{"compound": "magnesium vanadium oxide MgV5O12", "space_group": "P1", "method": "DFT-HSE06", "mean atomic volume [Å³/atom]": 13}
{"compound": "Sr7Ga4HfTa4O24", "space_group": "P1", "method": "DFT-r2SCAN", "mean atomic volume [Å³/atom]": 13}